Computed values

An O atom (bonded to 2 In, 1 Ga and 1 Zn; 2.62 Å from the defect) at an O vacancy holding one H (charge -1; as H on metal; the missing O was bonded to 3 In and 1 Zn; nearest metals In at 2.2 Å, In at 2.2 Å, Zn at 2.3 Å, In at 2.3 Å and Ga at 3.2 Å) in amorphous In-Ga-Zn oxide (In:Ga:Zn = 4:2:3) was studied in r2SCAN (remark: not checked against measurements; a learned potential made the glass; it may ionize in a larger cell; metals trap two of the electrons, and in HSE06 such forms are almost never as stable as charge +1; without the cell's charged background, about 0.2 eV higher per unit of positive charge; with the core hole its sign may differ), where its initial-state O 1s binding energy relative to the average for oxygen in the defect-free film equals 0.06 eV and its O 1s BE shift (initial state only, same atom, defective minus pristine) equals 0.17 eV.
Within PBEsol ΔSCF on r2SCAN+rVV10 geometries, a C atom (in a molecule with no bond to the surface; bonded to 3 H and C; one of 2 alike) of intact adsorbed acetylacetone (enol) on amorphous SiO2 with 4.1 OH per nm² (coverage 0.69 per nm²) (remark: not checked against measurements; one small patch, and a learned potential made the glass; the surface is metastable, as it has a lower form) is found to have a C 1s XPS chemical shift vs. C bonded to 3 H and one C (1.50 Å bond to its heavy neighbor) in gaseous acetylacetone of -0.32 eV.
Phenol adsorbed on clean (0001) surface of ruthenium (1.01 nm² cell) was studied in transition-state theory on rev-vdW-DF2//r2SCAN+rVV10 (remark: this method missed its lab check on desorption), where its Arrhenius desorption activation energy of the intact molecule at 250 °C equals 2.48 eV, its log10 of the first-order rate constant for molecular desorption in s⁻¹ at 150 °C equals -11.1, its log10 of the first-order rate constant for molecular desorption in s⁻¹ at 250 °C equals -5.5, its log10 of the first-order rate constant for molecular desorption in s⁻¹ at 350 °C equals -1.6 and its log10 of the first-order rate constant for molecular desorption in s⁻¹ at 450 °C equals 1.1.
the MoCl2(CO) + CO dissociation channel of the isolated MoCl2(CO)2 molecule was studied in PBE0-D3(BJ)//ωB97X-D3(BJ) (remark: not checked against measurements; a ground state's spin is unsure), where its bond strength (BDE, 0 K) equals 1.92 eV.
A vacancy on N's site in BN (space group F-43m) (charge +3, no free-carrier scattering, 1e20 defects/cm³, 300 K, relaxation-time approximation) was studied in HSE06 (partly with r2SCAN force constants) + T-matrix and Boltzmann transport (remark: the same calculation in r2SCAN missed its lab check on dopants that give free carriers; the defect's scattering is probably a little low; a lower structure may have been missed; this charge state may not be the stable one), where its frequency below which phonons carry 50% of the heat equals 5.1 THz and its phonon MFP at 50% thermal conductivity accumulation equals 570 nm.
Within vdW-DF2, Al(NMe2)3 adsorbed on bare Ir(111) (coverage 0.98 per nm², intact) is found to have a shortest Al-Ir bond length between adsorbate and surface of 2.57 angstrom.
The nearest metal to an H on metal at an O vacancy holding one H (charge -1; with two electrons trapped on metals) in low-density amorphous InGaZnO4 (4.75 g/cm³) was studied in LAK on r2SCAN geometries (remark: such values missed their lab check, which had only other elements; a learned potential made the glass; some sites may ionize in a larger cell; some sites aren't minima in HSE06; most sites are probably less stable than at charge +1), where its average absolute ¹¹⁵In quadrupole coupling constant C_Q over 4 sites occupied by In equals 237 MHz, its min. absolute ¹¹⁵In QCC (C_Q, 4 In sites) equals 86 MHz, its highest absolute value of C_Q(¹¹⁵In) across 4 sites occupied by indium equals 412 MHz and its site-to-site variation in the absolute ¹¹⁵In quadrupole coupling constant C_Q (1σ, 4 indium sites) equals 153 MHz.
gaseous B2H6⁻ (doublet, rearranged, anion of: diborane) was studied in ωB97X-D3(BJ) (remark: the ion is at best metastable), where its ZPE equals 1.477 eV, its lowest normal-mode frequency (harmonic) equals 222 cm^-1 and its largest harmonic wavenumber equals 2494 cm^-1.